Simulation summary

Crystal & System & Method & Remark & Result \\
\hline
amorphous In-Zn oxide (In:Zn = 1:1) & O atom (bonded to 3 In and 1 Zn; 3.63 Å from the defect) at interstitial H (charge -1; as H on metal; nearest metals Zn at 1.8 Å, In at 1.9 Å, Zn at 2.0 Å, Zn at 3.0 Å and In at 3.1 Å) & r2SCAN & such values missed their lab check; a learned potential made the glass; it may ionize in a larger cell; usually not the lowest form at this charge & nuclear quadrupole coupling constant C_Q of ¹⁷O 1.87 MHz; EFG asymmetry parameter η 0.55 \\
indium gallium oxide (amorphous, 2 In per 1 Ga) & O atom (bonded to 3 In; 3.86 Å from the defect) at interstitial H (charge -1; as a hydroxyl; nearest metals Ga at 2.4 Å, In at 2.5 Å, Ga at 2.6 Å, In at 2.6 Å and In at 2.7 Å) & HSE06 on r2SCAN geometries & such values missed their lab check; a learned potential made the glass; metals trap two of the electrons, and in HSE06 such forms are almost never as stable as charge +1 & nuclear quadrupole coupling constant C_Q of ¹⁷O -2.20 MHz \\
non-crystalline In–Ga–Zn oxide with [In]:[Ga]:[Zn] = 2:1:2 & O atom (bonded to 1 In, 1 Ga and 2 Zn; 3.21 Å from the defect) at interstitial H (charge -1; as H on metal; nearest metals Zn at 1.6 Å, Zn at 1.7 Å, Ga at 2.8 Å, Zn at 3.3 Å and Ga at 3.3 Å) & HSE06 on r2SCAN geometries & such values missed their lab check; a learned potential made the glass; usually not the lowest form at this charge & nuclear quadrupole coupling constant C_Q of ¹⁷O 2.56 MHz \\
indium zinc oxide (amorphous, 1 In per 3 Zn) & O atom (bonded to 1 In and 3 Zn; to 1 In and 4 Zn without the defect; 3.22 Å from the defect) at an O vacancy (charge 0; the missing O was bonded to 2 In and 2 Zn; nearest metals In at 1.4 Å, Zn at 2.1 Å, In at 2.7 Å, Zn at 3.2 Å and Zn at 3.3 Å) & HSE06 on r2SCAN geometries & such values missed their lab check; a learned potential made the glass; includes a lasting rearrangement of the glass & nuclear quadrupole coupling constant C_Q of ¹⁷O -1.42 MHz \\
non-crystalline In–Ga–Zn oxide with [In]:[Ga]:[Zn] = 5:1:6 & O atom (bonded to 1 In and 3 Zn at 1.95 to 2.14 Å), defect-free, quenched sample 4 & r2SCAN & such values missed their lab check; a learned potential made the glass & nuclear quadrupole coupling constant C_Q of ¹⁷O -2.47 MHz; EFG asymmetry parameter η 0.41 \\
a-InGaZnO$_4$ & O atom (bonded to 1 In, 1 Ga and 1 Zn; 3.41 Å from the defect) at an O vacancy (charge 0; the missing O was bonded to 1 In, 2 Ga and 1 Zn; nearest metals In at 1.6 Å, Zn at 2.0 Å, Ga at 2.3 Å, Ga at 2.5 Å and Ga at 2.8 Å) & LAK on r2SCAN geometries & such values missed their lab check; a learned potential made the glass & nuclear quadrupole coupling constant C_Q of ¹⁷O 4.84 MHz \\
non-crystalline In–Ga–Zn oxide with [In]:[Ga]:[Zn] = 1:3:6 & O atom (bonded to 2 Ga and 2 Zn; to 2 Ga and 1 Zn without the defect; 3.69 Å from the defect) at interstitial H (charge -1; as a hydroxyl; nearest metals Zn at 2.4 Å, Zn at 2.5 Å, Zn at 2.6 Å, Ga at 2.6 Å and Zn at 3.0 Å) & HSE06 on r2SCAN geometries & such values missed their lab check; a learned potential made the glass; metals trap two of the electrons, and in HSE06 such forms are almost never as stable as charge +1; includes a lasting rearrangement of the glass & nuclear quadrupole coupling constant C_Q of ¹⁷O 5.23 MHz \\
non-crystalline In–Ga–Zn oxide with [In]:[Ga]:[Zn] = 2:1:1 & O atom (bonded to 1 Ga and 2 Zn; to 1 In, 1 Ga and 2 Zn without the defect; 3.62 Å from the defect) at an O vacancy (charge +2; the missing O was bonded to 2 In and 1 Ga; nearest metals In at 2.2 Å, Ga at 2.7 Å, Zn at 2.7 Å, In at 2.7 Å and Zn at 3.0 Å) & HSE06 on r2SCAN geometries & such values missed their lab check; a learned potential made the glass & nuclear quadrupole coupling constant C_Q of ¹⁷O -3.94 MHz \\